Calculated properties

- S4VZr (P2/m): r²SCAN+D3(BJ) calculated energy gap 0.00 eV
- AsLaTe (P4/nmm): DFT (PBEsol) calculated energy gap 0.00 eV